{"formula": "LiBiO₂", "sg": "No. 72", "xc": "r²SCAN", "crystal density [g/cm^3]": 7.17, "energy relative to competing phases [meV per atom]": 6, "cohesive energy (E_coh) [eV/atom]": 3.98}
{"formula": "Ag₃TeI", "sg": "No. 59", "xc": "r²SCAN+rVV10", "crystal density [g/cm^3]": 7.29, "energy relative to competing phases [meV per atom]": 4, "cohesive energy (E_coh) [eV/atom]": 2.84}
{"formula": "Li₂BaTa₂O₇", "sg": "No. 139", "xc": "r²SCAN", "crystal density [g/cm^3]": 7.19, "energy relative to competing phases [meV per atom]": 11, "cohesive energy (E_coh) [eV/atom]": 6.44}
{"formula": "LiNbO2F2", "sg": "C2", "xc": "r²SCAN+rVV10", "crystal density [g/cm^3]": 3.95, "cohesive energy (E_coh) [eV/atom]": 5.75}
{"formula": "SrLu₂S₄", "sg": "No. 62", "experiment": "density = 5.84 g/cm³ (CaFe2O4 type, X-ray density)", "xc": "r²SCAN", "crystal density [g/cm^3]": 5.72, "energy relative to competing phases [meV per atom]": -49, "cohesive energy (E_coh) [eV/atom]": 5.60}
{"formula": "Sr₂H₃Br", "sg": "No. 164", "xc": "r²SCAN", "crystal density [g/cm^3]": 3.95, "energy relative to competing phases [meV per atom]": 5, "cohesive energy (E_coh) [eV/atom]": 3.12}
{"formula": "FePdP₆", "sg": "No. 12", "xc": "r²SCAN", "crystal density [g/cm^3]": 4.68, "energy relative to competing phases [meV per atom]": 24, "cohesive energy (E_coh) [eV/atom]": 4.02, "electronic density of states at the Fermi level N(E_F) [per eV per atom]": 0.04}
{"formula": "cubic CaZrF6", "sg": "Fm-3m", "xc": "r²SCAN", "crystal density [g/cm^3]": 2.62, "energy relative to competing phases [meV per atom]": 33, "cohesive energy (E_coh) [eV/atom]": 5.74}
{"formula": "In₄Ge₅Se₄Br₂", "sg": "No. 166", "xc": "r²SCAN+rVV10", "crystal density [g/cm^3]": 5.19, "energy relative to competing phases [meV per atom]": 60, "cohesive energy (E_coh) [eV/atom]": 3.43}
{"formula": "RbICl₂", "sg": "No. 62", "xc": "r²SCAN+rVV10", "crystal density [g/cm^3]": 3.64, "energy relative to competing phases [meV per atom]": -38, "cohesive energy (E_coh) [eV/atom]": 2.56}
{"formula": "RhPS", "sg": "No. 198", "experiment": "RhPS (pyrite type): density = 6.14 g/cm³ (298 K, X-ray density)", "xc": "r²SCAN", "crystal density [g/cm^3]": 6.06, "energy relative to competing phases [meV per atom]": 17, "cohesive energy (E_coh) [eV/atom]": 4.78}
{"formula": "Na₃YF₆", "sg": "No. 146", "xc": "r²SCAN", "crystal density [g/cm^3]": 3.14, "energy relative to competing phases [meV per atom]": 54, "cohesive energy (E_coh) [eV/atom]": 4.79}
{"formula": "B1 BaSe", "experiment": "density = 5.02 g/cm³ (cubic, 298 K), cohesive energy = 800 kJ/mol (heats of formation)", "xc": "r²SCAN+rVV10", "crystal density [g/cm^3]": 4.98, "energy relative to competing phases [meV per atom]": -340, "cohesive energy (E_coh) [eV/atom]": 4.86}
{"formula": "Ag3Ir(CN)6", "sg": "P-31m", "xc": "r²SCAN", "crystal density [g/cm^3]": 3.70, "energy relative to competing phases [meV per atom]": 294, "cohesive energy (E_coh) [eV/atom]": 5.35}
{"formula": "LiAlW2N4", "sg": "P-3m1", "xc": "r²SCAN", "crystal density [g/cm^3]": 10.25, "cohesive energy (E_coh) [eV/atom]": 5.95}
{"formula": "BeV₂O₆", "sg": "No. 21", "xc": "PBE", "crystal density [g/cm^3]": 3.07, "energy relative to competing phases [meV per atom]": 28, "cohesive energy (E_coh) [eV/atom]": 6.07}
{"formula": "LaPdIn", "sg": "No. 189", "xc": "r²SCAN", "crystal density [g/cm^3]": 8.23, "energy relative to competing phases [meV per atom]": -45, "cohesive energy (E_coh) [eV/atom]": 4.36, "electronic density of states at the Fermi level N(E_F) [per eV per atom]": 0.91}
{"formula": "Al₂(CN₂)Br₄", "sg": "No. 12", "xc": "r²SCAN+D4", "crystal density [g/cm^3]": 2.85, "energy relative to competing phases [meV per atom]": 59}
{"formula": "Sc2Mo3Ge4", "sg": "Pnma", "xc": "r²SCAN", "crystal density [g/cm^3]": 7.49, "energy relative to competing phases [meV per atom]": -90, "cohesive energy (E_coh) [eV/atom]": 5.07, "electronic density of states at the Fermi level N(E_F) [per eV per atom]": 0.34}
{"formula": "ZrBrCl₂", "sg": "No. 38", "xc": "rev-vdW-DF2", "crystal density [g/cm^3]": 3.58, "electronic density of states at the Fermi level N(E_F) [per eV per atom]": 0.196}
{"formula": "YCo₂Al₂C", "sg": "No. 123", "xc": "r²SCAN", "crystal density [g/cm^3]": 5.51, "cohesive energy (E_coh) [eV/atom]": 5.02, "electronic density of states at the Fermi level N(E_F) [per eV per atom]": 0.365}
{"formula": "TlLuS₂", "sg": "No. 166", "xc": "r²SCAN", "crystal density [g/cm^3]": 7.35, "energy relative to competing phases [meV per atom]": -36, "cohesive energy (E_coh) [eV/atom]": 4.76}
{"formula": "PbHgI4", "sg": "Cm", "xc": "r²SCAN+rVV10", "crystal density [g/cm^3]": 6.11, "energy relative to competing phases [meV per atom]": 26, "cohesive energy (E_coh) [eV/atom]": 2.12}
{"formula": "CsTlBi₂S₄", "sg": "No. 10", "xc": "r²SCAN", "crystal density [g/cm^3]": 6.30, "energy relative to competing phases [meV per atom]": 12, "cohesive energy (E_coh) [eV/atom]": 3.08}